Computed values

| Crystal | Symmetry | System | Theory | Density of states within about 0.4 eV of the Fermi level [states/eV per atom] | Spin polarisation near the Fermi level [%] | Largest spin moment on one atom [μB] |
|---|---|---|---|---|---|---|
| CoPd7Pt | Imm2, No. 44 | magnetic ordering: ferromagnetic | DFT (PBEsol) | 1.374 | -35.71 | 2.166 |